Calculated properties

[r²SCAN] SrCa3Ge6 (Pm): average nearest-neighbor distance at the 4-coordinate Sr site = 3.094 angstrom